We ran rev-vdW-DF2 on N2O adsorbed on the clean Ni(111) surface (coverage 1.20 per nm², intact) (remark: the same calculation in r2SCAN+rVV10 missed its lab check; at best metastable, as a reacted form is lower in r2SCAN+rVV10) and found that its ΔE_ads (negative means binding) is -0.60 eV. When the recoil ejection of Si from the surface of α-cristobalite SiO2(101) with 4.9 Si-H per nm² (kick along the outward normal to the Si atom, which has 4 Si-O bonds to the surface and lies 2.36 Å below the highest atom, 1.63 nm² cell at 0 K, one trajectory after a recoil of 30.41 eV, the departing fragment being the kicked atoms with any ligands that hung on them, less any that have broken away) is calculated with r2SCAN molecular dynamics, the sphere-projected magnetic moment of the leaving fragment at 37.11 fs is 0.18 μ_B, the sphere-projected magnetic moment of the leaving fragment at 46.88 fs is 0.26 μ_B, the sphere-projected magnetic moment of the leaving fragment at 60.88 fs is 0.22 μ_B, the sphere-projected magnetic moment of the leaving fragment at 97.14 fs is 0.22 μ_B and the sphere-projected magnetic moment of the leaving fragment at 127.14 fs is 0.16 μ_B. When an O atom (neighbours Ga at 1.88 Å (which has 4 O), In at 2.09 Å (6 O), In at 2.21 Å (4 O); 2.35 Å from the defect) at an O vacancy with one H 2.1 Å away (charge -1; as H on metal; the missing O was bonded to 1 In and 2 Ga; the metals nearest to the vacant site are Ga at 1.4 Å, In at 1.7 Å, Ga at 2.5 Å, Ga at 3.4 Å and Ga at 3.4 Å) in amorphous In-Ga-O with In:Ga = 1:1 is calculated with HSE06 ΔSCF on r2SCAN geometries (remark: not checked against measurements; a learned potential made the glass; the structure isn't a minimum in HSE06; metals trap two of the electrons, and in HSE06 such forms are almost never as stable as charge +1; without the cell's charged background, about 0.2 eV higher per unit of positive charge), the O 1s core-level binding energy shift relative to the O average in the defect-free film is -0.97 eV. We ran RPBE on F2 on the clean Ti-terminated TiN(111) surface (coverage 1.08 per nm², reacted: split into 2 × F (on Ti), 1 F-F bond opened) (remark: the same calculation in r2SCAN+rVV10 missed its lab check; the slab's magnetism is unchecked) and found that its reactive adsorption energy from the gas (negative if exothermic) is -9.99 eV. When H transfer from adsorbed CH3OH to the surface, leaving adsorbed CH2OH, on Ir(211) already bearing 1.6 MeCp ligands per square nanometer (1.82 nm² cell) is calculated with optB88-vdW//rev-vdW-DF2 (remark: the same calculation in rev-vdW-DF2 missed its lab check on clean surfaces' barriers; any barrier to entering the layer is left out), the saddle-point energy with respect to the gaseous reactant is -0.13 eV. We ran DFT (r2SCAN) on an O atom (bonded to 2 Ga and 2 Zn; to 2 Ga and 1 Zn without the defect; 3.16 Å from the defect) at an O vacancy holding one H (charge -1; as H on metal; the missing O was bonded to 2 In and 2 Zn; nearest metals In at 2.0 Å, Zn at 2.0 Å, In at 2.1 Å, Zn at 2.3 Å and Ga at 3.4 Å) in amorphous 2:1:2 indium-gallium-zinc oxide (remark: such values missed their lab check; a learned potential made the glass; it may ionize in a larger cell; metals trap two of the electrons, and in HSE06 such forms are almost never as stable as charge +1) and found that its ¹⁷O quadrupolar coupling constant C_Q is 3.63 MHz and its quadrupole asymmetry parameter η is 0.57. We ran r2SCAN on HSE06 geometries on a Ga dopant on a Zr site paired with an O vacancy (GaZr–VO) in m-ZrO2 (charge +2, spin 1/2, on the O site with 3 Zr at a mean 2.09 Å, about C1 symmetry, nucleus: O with 3 Zr at 2.02 to 2.26 Å, 2.54 Å from the atom with the most spin) and found that its ¹⁷O quadrupolar coupling constant C_Q is -1.56 MHz and its Voronoi atomic spin population ρ is 0.095 electrons. When interstitial Cl near the interface of amorphous HfO2 on amorphous InGaZn4O7 (3.2 Å into the amorphous InGaZn4O7 from interface 2, bonded to 3 Hf + 1 In + 1 Zn at charge +3, bonded to 2 Zn at charge -1) is calculated with DFT (r2SCAN) (remark: one site in one model; includes a wider rearrangement of the stack; involves a charge at which the stack's own anions bond to each other; not converged with the cell's size; its depth differs with its charge; the same calculation in HSE06 missed its lab check), the defect effective U parameter centered on charge state +1 is 0.63 eV.